With rVV10, we obtain for iridium incorporated on the tin sublattice (Ir_Sn) (6-fold site) in tritin tetraoxide (No. 14) (1 out of 12) a total spin magnetic moment of the cell of 1 μ_B and a largest single-site spin moment (m_max) of 0.525 μ_B.